We ran MACE-MPA-0 (machine-learned potential) on UCuC2 in P4/nmm and found that its compression modulus is 202 GPa.
We ran r2SCAN on HfZrSnO6 in I4mm, no. 107 and found that its calculated band-gap energy is 2.08 eV.
When monoclinic C$_{14}$H$_{24}$Sn$_2$ in C2/m, no. 12 (lattice fixed to that of C$_{14}$H$_{24}$Ge$_2$) is calculated with HSE06+D3, the mean nearest-neighbour (NN) spacing is 1.143 Å and the average Sn-site bond length (4 nearest neighbors) is 2.117 Å.
We ran r2SCAN on orthorhombic Au$_9$Li$_2$Cu in Cmmm, no. 65 and found that its mass density is 15.88 g/cm^3, its mean nearest-neighbour (NN) spacing is 2.726 Å, its unit-cell edge length a is 4.000 Å, its unit-cell parameter b is 12.05 Å, its length of lattice vector c is 8.031 Å and its average Li-site bond length (12 nearest neighbors) is 2.750 Å.
When orthorhombic BaEr$_2$NiO$_5$ in Immm, no. 71 is calculated with r2SCAN, the magnetic moment per atom is 0.89 μB per atom.
When tetragonal Ni$_4$Cu$_3$ in I4/mmm, no. 139 ((001) biaxial strain, ε = +1.5%) is calculated with MACE-MPA-0 (machine-learned potential), the E$_{strained}$ − E$_{unstrained}$ is 2.800 meV per atom and the average in-plane normal stress (+ tensile, − compressive) is 2.500 GPa.
We ran PET-OMat-S (machine-learned potential) on tetragonal Pt$_2$Pd$_3$Cu in P4/mmm, no. 123 (remark: without LO-TO splitting) and found that its highest Γ-point phonon frequency is 221 cm^-1.
When orthorhombic MoPt in Pmma, no. 51 (+0.5% uniaxial strain parallel to [100]) is calculated with r2SCAN, the maximum first-shell bond length around platinum is 2.827 Å and the average strain perpendicular to the loading direction is -0.114 %.
We ran MACE-MPA-0 (machine-learned potential) on tetragonal Cu$_4$Se$_3$ in I4$_1$/amd, no. 141 (remark: without LO-TO splitting) and found that its highest Γ-point phonon frequency is 295 cm^-1.
We ran rVV10 on rhombohedral Al$_3$N$_2$As in R32, no. 155 and found that its compression modulus is 39 GPa.
When monoclinic Rb$_2$Cu$_2$HfTe$_4$ in C2/m, no. 12 is calculated with PBEsol, the calculated band-gap energy is 0.00 eV.
When cubic Mo in Im-3m, no. 229 (+2.4% uniaxial strain parallel to [001]) is calculated with r2SCAN (remark: doubtful), the E$_{strained}$ − E$_{unstrained}$ is 11.57 meV per atom.
Measurements on LiReO4 (phase not stated) find a density of 4.61 g/cm³. When tetragonal LiReO$_4$ in I4$_1$cd, no. 110 is calculated with r2SCAN, the mass density is 4.852 g/cm^3, the mean nearest-neighbour (NN) spacing is 1.759 Å, the unit-cell edge length a is 13.67 Å, the length of lattice vector c is 7.536 Å and the average Li-site bond length (4 nearest neighbors) is 1.951 Å.
We ran MACE-MPA-0 (machine-learned potential) on Mn4NiIr3 in I4/mmm and found that its lowest q = 0 optical phonon frequency ν$_{opt}$ (minus sign if imaginary) is 96.99 cm^-1.
When CuZnHgBS4 in I-4 is calculated with PBEsol, the average electron effective mass is 0.17 m_e.
We ran PBEsol on trigonal NaLi$_2$AcP$_2$ in P-3m1, no. 164 and found that its unit-cell edge length a is 4.368 Å, its length of lattice vector c is 7.176 Å, its mass density is 4.564 g/cm^3 and its mean nearest-neighbour (NN) spacing is 2.718 Å.